DFT results

With HSE12, we obtain for Ca1 Ir1 La2 O6 [R3̄, #148] a magnetic moment of 0.10 μB/atom.